Simulation summary

crystal & symmetry & case & theory & remark & result \\
\hline
TbNbO4 & C2/c & - & HSE06 & 4f levels left out & computed E_g^dir 5.38 eV; computed band gap with SOC 5.21 eV \\
VCo & Pm-3m & (110) surface plane & the study of adsorption in BEEF-vdW (on RPBE's structures) & - & BEEF-vdW ensemble spread of the H* binding energy 0.10 eV \\
Li3RhH4 & Cmcm & (021) surface & r²SCAN & - & surface formation energy 0.5 J m-2 \\
TlDySe2 & R-3m & - & r2SCANh & - & ΔH_f -1.7 eV/atom \\